We ran r²SCAN on Si<sub>3</sub>Zr<sub>5</sub> (I4/mcm, tetragonal) and found that its states at the Fermi level is 0.81 per eV per atom.